Simulation summary

HSE06 predicts that technetium on the aluminum site in wurtzite aluminum nitride (charge -1, spin 5/2, about C3v symmetry, nucleus: Al with 4 N at 1.89 Å, 5.05 Å from the atom with the most spin) (remark: the isotropic part lacks core polarization) has a ²⁷Al Fermi contact coupling A_iso of 3.14 MHz and a ²⁷Al anisotropic hyperfine constant b (A∥ = a + 2b) of 0.34 MHz.
r2SCAN on HSE06 geometries gives sodium on the aluminum site in corundum (aluminum oxide) (charge -1, spin 1/2, about C1 symmetry, nucleus: Al with 6 O at 1.78 to 2.03 Å, 1.96 Å from the atom with the most spin) (remark: the isotropic part lacks core polarization) a ²⁷Al Fermi contact coupling A_iso of -12.9 MHz and a ²⁷Al anisotropic hyperfine constant b (A∥ = a + 2b) of 0.73 MHz.